First-principles data

N_O in a stack of (010)-oriented m-HfO2 between (001)-oriented TiN electrodes with an O excess of 3.7 nm⁻², interface #1, 2.1 Å from the electrode's outermost atomic layer, first shell of 2 Hf and 1 Ti, 9.4×10¹³/cm² by LAK (remark: one site in one model) -> defect-to-electrode electron transfer (Bader charge analysis) -0.27, charge state of the N atom by Bader charge partitioning -1.68 e